r²SCAN predicts that NaZn2O4B [P21/c] (element: O) has a formation energy of a surface O vacancy of 3.28 eV.